Simulation summary

Crystal, Case, Theory, Remark, Result
amorphous SiO2 with 4.1 OH per nm², "reaction O-H* + HfCpCl3 → O-Hf(C5H5)Cl2* + HCl (HfCpCl3 = trichloro(cyclopentadienyl)hafnium) at a full inhibitor layer of (dimethylamino)trimethylsilane (bound by SiMe3(NMe2) + H* → SiC3H9* + C2H7N; 2.8 per nm²), 1.45 nm² cell, gas at 10 Pa", transition-state theory on r²SCAN+rVV10, not checked against measurements; one patch of a glass that a learned potential made; the slab has a lower form; with estimated vibrations, log10 of the prefactor of the reaction from the adsorbed state in s⁻¹ (250 °C) 11.4; log10 of the rate constant of the reaction from the adsorbed state in s⁻¹ (250 °C) -8.1
bare Mo(110), "reaction Mo(NtBu)2(NMe2)2 → Mo(NtBu)(NMe2)2* + NtBu* (Mo(NtBu)2(NMe2)2 = bis(tert-butylimido)bis(dimethylamido)molybdenum) at a full inhibitor layer of acetylacetone (enol) (bound by Hacac → C5H7O2* + ½ H2; 3.3 per nm²), 1.54 nm² cell, gas at 10 Pa", transition-state theory on r²SCAN+rVV10, "not checked against measurements; from a constrained structure, not a true saddle; its electronic state is in doubt; the inhibitors move aside, over an unknown barrier; with estimated vibrations", log10 of the prefactor of the reaction from the adsorbed state in s⁻¹ (250 °C) 9.5; log10 of the rate constant of the reaction from the adsorbed state in s⁻¹ (250 °C) -54.2
clean (110) surface of tungsten, "reaction MoOCl4 → MoOCl3* + Cl* at a full inhibitor layer of ethanol (bound by EtOH → C2H5O* + ½ H2; 6.7 per nm²), A = 1.48 nm², P = 10 Pa", transition-state theory on r²SCAN+rVV10, "not checked against measurements; each molecule is taken to wait as the bound ion; from a constrained structure, not a true saddle; the adsorbed precursor is ionized, so this holds only at about one per cell; the top may be a constrained point on the way into the layer; with estimated vibrations", log10 of the prefactor of the reaction from the adsorbed state in s⁻¹ (400 °C) 12.2; log10 of the rate constant of the reaction from the adsorbed state in s⁻¹ (400 °C) -1.0
clean (0001) surface of ruthenium, "reaction [C6H15O3Si]* + Ru(PhEt)(Et-chd) → [C6H15O3Si]Ru(PhEt)* + Et-chd (Ru(PhEt)(Et-chd) = (1-ethyl-1,4-cyclohexadiene)(ethylbenzene)ruthenium) at a full inhibitor layer of trimethoxy(propyl)silane (bound by Si(nPr)(OMe)3 → SiC6H15O3* + ½ H2; 1.9 per nm²), less one molecule per cell,, A = 1.57 nm², P = 10 Pa", transition-state theory on r²SCAN+rVV10, "not checked against measurements; from a constrained structure, not a true saddle; the constraint may raise the top; with estimated vibrations", log10 of the prefactor of the reaction from the adsorbed state in s⁻¹ (250 °C) 13.1; log10 of the rate constant of the reaction from the adsorbed state in s⁻¹ (250 °C) -24.8
"OH- and NH-terminated β-Si3N4(0001) (6.0 OH/nm², 6.0 NH/nm²)", "reaction N-H* + Hf(NMe2)4 → N-Hf(NMe2)3* + HNMe2 (Hf(NMe2)4 = tetrakis(dimethylamido)hafnium) at a full inhibitor layer of bis(dimethylamino)dimethylsilane (bound by SiMe2(NMe2)2 + H* → SiC4H12N* + C2H7N; 2.0 per nm²), less one molecule per cell,, A = 1.50 nm², P = 10 Pa", transition-state theory on r²SCAN+rVV10, not checked against measurements; an unconfirmed saddle; other bonds change too; the slab has a lower form; with estimated vibrations, log10 of the prefactor of the reaction from the adsorbed state in s⁻¹ (250 °C) 12.4; log10 of the rate constant of the reaction from the adsorbed state in s⁻¹ (250 °C) -5.2
clean TiN (100) facet, "reaction [CH3S]* + MoCl5 → Cl* + [CH3S]MoCl4* at a full inhibitor layer of methanethiol (bound by MeSH → CH3S* + ½ H2; 6.2 per nm²), less one molecule per cell,, A = 1.78 nm², P = 10 Pa", transition-state theory on r²SCAN+rVV10, "not checked against measurements; from a constrained structure, not a true saddle; its electronic state is in doubt; the adsorbed precursor is ionized, so this holds only at about one per cell; the top may be a constrained point on the way into the layer; with estimated vibrations", log10 of the prefactor of the reaction from the adsorbed state in s⁻¹ (400 °C) 12.2; log10 of the rate constant of the reaction from the adsorbed state in s⁻¹ (400 °C) 10.7
amorphous HfO2 film surface with an areal OH density of 6.7/nm², "reaction [C11H19O2]* + HfCp(NMe2)3 → NMe2* + [C11H19O2]Hf(C5H5)(NMe2)2* (HfCp(NMe2)3 = (cyclopentadienyl)tris(dimethylamido)hafnium) at a full inhibitor layer of 2,2,6,6-tetramethyl-3,5-heptanedione (enol) (bound by Hthd + OH* → C11H19O2* + H2O; 1.7 per nm²), A = 1.19 nm², P = 10 Pa", transition-state theory on r²SCAN+rVV10, "not checked against measurements; from a constrained structure, not a true saddle; one patch of a glass that a learned potential made; with estimated vibrations", log10 of the prefactor of the reaction from the adsorbed state in s⁻¹ (250 °C) 8.1; log10 of the rate constant of the reaction from the adsorbed state in s⁻¹ (250 °C) -35.2